{"compound": "Sr3BiO5", "space_group": "Pm", "method": "PET-MAD, harmonic, on a structure that the potential relaxed and DFT didn't", "lowest Γ-point optical phonon frequency from a machine-learned potential (negative if imaginary) [cm⁻¹]": 62, "maximum phonon frequency at Γ from a machine-learned interatomic potential (no NAC) [cm⁻¹]": 601, "MLIP-predicted frequency of the softest cell-doubling mode (negative for an unstable mode) [cm⁻¹]": 37, "MLIP minimum phonon frequency ω_min (negative if imaginary, otherwise 0) [cm⁻¹]": 0, "upper limit of the phonon spectrum predicted by an ML potential [cm⁻¹]": 616, "mean phonon frequency ⟨ω⟩ (MLIP) [cm⁻¹]": 253}
{"compound": "Sr4SnTe4Se", "space_group": "R3m", "method": "HSE06+D3", "computed minimum direct band gap [eV]": 2.09, "crystal density [g/cm³]": 5.30, "energy above the lowest-energy combination of other phases [meV/atom]": 33}